Simulation summary

With HSE06, we obtain for O-deficient site (V_O) with 2 H added, close to the a-Al₂O₃/a-In₃GaZn₂O₈ interface (0.4 angstroms inside the Al₂O₃ (amorphous) from interface 2) (remark: one site in one model; a nearby site is lower; a lower state of another sort isn't counted; includes a wider rearrangement of the stack; a lower structure may be missing; the passivant doesn't stay bonded at the defect; the defect moves or rebonds away from this site; its depth differs with its charge; not checked against measurements) an energy gained by binding 2 separate interstitial H atoms from 5.8 Å into a-Al₂O₃ (positive if bound), EF at the top of the a-In₃GaZn₂O₈ valence band of -0.59 eV and an energy gained by binding 2 separate interstitial H atoms from 5.8 Å into a-Al₂O₃ (positive if bound), EF at the middle of the a-In₃GaZn₂O₈ band gap of -0.59 eV.